According to r2SCAN, an In atom (bonded to 6 O and 1 H; to 6 O without the defect; 2.06 Å from the defect) at an O vacancy holding one H (charge +1; as H on metal; the missing O was bonded to 3 In and 1 Ga; nearest metals In at 2.3 Å, In at 2.4 Å, Ga at 2.4 Å, In at 2.5 Å and Ga at 2.8 Å) in a-InGaZnO (In:Ga:Zn = 2:3:1) (remark: not checked against measurements; a learned potential made the glass; without the cell's charged background, about 0.2 eV higher per unit of positive charge; with the core hole its sign may differ) has an initial-state In 1s core-level shift (CLS) from the mean In binding energy in the defect-free film of 0.26 eV and a change in the atom's initial-state In 1s binding energy on introducing the defect of 0.17 eV.

At the r2SCAN level, an In atom (bonded to 5 O; to 6 O without the defect; 2.81 Å from the defect) at an O vacancy holding two H (charge 0; as two H on metals; the missing O was bonded to 2 In, 1 Ga and 1 Zn; nearest metals Zn at 1.7 Å, Ga at 2.0 Å, In at 2.8 Å, In at 2.8 Å and In at 3.2 Å) in a-InGaZnO (In:Ga:Zn = 3:2:1) (remark: not checked against measurements; a learned potential made the glass; includes a lasting rearrangement of the glass; with the core hole its sign may differ) shows an initial-state In 1s core-level shift (CLS) from the mean In binding energy in the defect-free film of 0.53 eV and a change in the atom's initial-state In 1s binding energy on introducing the defect of 0.15 eV.

At the r2SCAN level, an In atom (bonded to 5 O; 3.07 Å from the defect) at interstitial H (charge -1; as H on metal; nearest metals Zn at 1.6 Å, Zn at 1.8 Å, Zn at 2.9 Å, In at 2.9 Å and In at 3.1 Å) in a-In-Zn-O (cation ratio In:Zn = 2:1) (remark: not checked against measurements; a learned potential made the glass; usually not the lowest form at this charge; without the cell's charged background, about 0.2 eV higher per unit of positive charge; with the core hole its sign may differ) shows an initial-state In 1s core-level shift (CLS) from the mean In binding energy in the defect-free film of 0.01 eV and a change in the atom's initial-state In 1s binding energy on introducing the defect of 0.11 eV.

At the r2SCAN level, an In atom (bonded to 6 O; to 5 O without the defect; 3.85 Å from the defect) at an O vacancy (charge 0; the missing O was bonded to 2 In and 2 Zn; nearest metals In at 1.6 Å, In at 1.8 Å, Zn at 2.3 Å, Zn at 2.5 Å and Zn at 3.2 Å) in a-InGaZnO (In:Ga:Zn = 3:1:1) (remark: not checked against measurements; a learned potential made the glass; includes a lasting rearrangement of the glass; with the core hole its sign may differ) shows an initial-state In 1s core-level shift (CLS) from the mean In binding energy in the defect-free film of -0.16 eV and a change in the atom's initial-state In 1s binding energy on introducing the defect of -0.22 eV.

According to r2SCAN, an In atom (bonded to 5 O; to 6 O without the defect; 2.17 Å from the defect) at an O vacancy with one H 3.5 Å away (charge -1; as H on metal; the missing O was bonded to 3 In and 1 Ga; the metals nearest to the vacant site are In at 1.6 Å, In at 1.8 Å, In at 2.2 Å, Zn at 3.5 Å and Ga at 3.6 Å) in amorphous InGaZnO4 (remark: not checked against measurements; a learned potential made the glass; metals trap two of the electrons, and in HSE06 such forms are almost never as stable as charge +1; without the cell's charged background, about 0.2 eV higher per unit of positive charge; with the core hole its sign may differ) has an initial-state In 1s core-level shift (CLS) from the mean In binding energy in the defect-free film of 0.01 eV and a change in the atom's initial-state In 1s binding energy on introducing the defect of 0.27 eV.

According to r2SCAN, an In atom (neighbours O at 2.08, 2.10, 2.16 and 2.20 Å; H at 1.88 Å; nearest metal In at 3.23 Å; 1.88 Å from the defect) at an O vacancy holding one H (charge +1; as H on metal; the missing O was bonded to 3 In; nearest metals In at 2.1 Å, In at 2.2 Å, In at 2.3 Å, In at 3.1 Å and In at 3.2 Å) in amorphous In2O3 (remark: not checked against measurements; a learned potential made the glass; without the cell's charged background, about 0.2 eV higher per unit of positive charge; with the core hole its sign may differ) has an initial-state In 1s core-level shift (CLS) from the mean In binding energy in the defect-free film of 0.22 eV and a change in the atom's initial-state In 1s binding energy on introducing the defect of 0.36 eV.

According to r2SCAN, an In atom (bonded to 5 O; 2.59 Å from the defect) at interstitial H (charge +1; as a hydroxyl; nearest metals In at 2.4 Å, In at 2.6 Å, Ga at 2.8 Å, In at 2.8 Å and In at 3.0 Å) in a-In-Ga-O (cation ratio In:Ga = 3:1) (remark: not checked against measurements; a learned potential made the glass; includes a lasting rearrangement of the glass; without the cell's charged background, about 0.2 eV higher per unit of positive charge; with the core hole its sign may differ) has an initial-state In 1s core-level shift (CLS) from the mean In binding energy in the defect-free film of 0.10 eV and a change in the atom's initial-state In 1s binding energy on introducing the defect of -0.03 eV.

According to r2SCAN, an In atom (bonded to 5 O; 3.73 Å from the defect) at an O vacancy (charge 0; the missing O was bonded to 1 In and 2 Ga; nearest metals In at 1.3 Å, Ga at 1.6 Å, In at 3.5 Å, Ga at 3.5 Å and Ga at 3.5 Å) in a-In-Ga-O (cation ratio In:Ga = 1:1) (remark: not checked against measurements; a learned potential made the glass; includes a lasting rearrangement of the glass; with the core hole its sign may differ) has an initial-state In 1s core-level shift (CLS) from the mean In binding energy in the defect-free film of 0.16 eV and a change in the atom's initial-state In 1s binding energy on introducing the defect of 0.12 eV.

According to r2SCAN, an In atom (bonded to 6 O; 3.63 Å from the defect) at an O vacancy with one H 2.6 Å away (charge -1; as H on metal; the missing O was bonded to 3 In and 1 Ga; the metals nearest to the vacant site are In at 1.7 Å, Ga at 2.2 Å, In at 2.2 Å, Ga at 2.5 Å and Ga at 3.5 Å) in a-In-Ga-O (cation ratio In:Ga = 2:1) (remark: not checked against measurements; a learned potential made the glass; metals trap two of the electrons, and in HSE06 such forms are almost never as stable as charge +1; without the cell's charged background, about 0.2 eV higher per unit of positive charge; with the core hole its sign may differ) has an initial-state In 1s core-level shift (CLS) from the mean In binding energy in the defect-free film of -0.14 eV and a change in the atom's initial-state In 1s binding energy on introducing the defect of -0.36 eV.

According to r2SCAN, an In atom (bonded to 5 O and 1 H; to 6 O without the defect; 1.87 Å from the defect) at an O vacancy holding two H (charge 0; as two H on metals; the missing O was bonded to 2 In and 1 Ga; nearest metals In at 1.8 Å, In at 2.1 Å, Ga at 2.9 Å, In at 3.2 Å and In at 3.5 Å) in a-InGaZnO (In:Ga:Zn = 10:1:1) (remark: not checked against measurements; a learned potential made the glass; with the core hole its sign may differ) has an initial-state In 1s core-level shift (CLS) from the mean In binding energy in the defect-free film of 0.07 eV and a change in the atom's initial-state In 1s binding energy on introducing the defect of 0.02 eV.

At the r2SCAN level, an In atom (bonded to 5 O; to 6 O without the defect; 3.34 Å from the defect) at interstitial H (charge -1; as H on metal; nearest metals Ga at 1.8 Å, In at 2.1 Å, In at 2.4 Å, In at 3.3 Å and Ga at 3.5 Å) in amorphous In-Ga oxide (In:Ga = 1:2) (remark: not checked against measurements; a learned potential made the glass; usually not the lowest form at this charge; includes a lasting rearrangement of the glass; without the cell's charged background, about 0.2 eV higher per unit of positive charge; with the core hole its sign may differ) shows an initial-state In 1s core-level shift (CLS) from the mean In binding energy in the defect-free film of 0.09 eV and a change in the atom's initial-state In 1s binding energy on introducing the defect of 0.27 eV.

At the r2SCAN level, an In atom (bonded to 6 O; 3.23 Å from the defect) at an O vacancy with one H 3.7 Å away (charge -1; as H on metal; the missing O was bonded to 4 In; the metals nearest to the vacant site are Ga at 1.7 Å, In at 1.7 Å, In at 1.8 Å, In at 3.2 Å and Zn at 3.6 Å) in amorphous In-Ga-Zn oxide (In:Ga:Zn = 4:1:1) (remark: not checked against measurements; a learned potential made the glass; it may ionize in a larger cell; metals trap two of the electrons, and in HSE06 such forms are almost never as stable as charge +1; without the cell's charged background, about 0.2 eV higher per unit of positive charge; with the core hole its sign may differ) shows an initial-state In 1s core-level shift (CLS) from the mean In binding energy in the defect-free film of -0.01 eV and a change in the atom's initial-state In 1s binding energy on introducing the defect of 0.03 eV.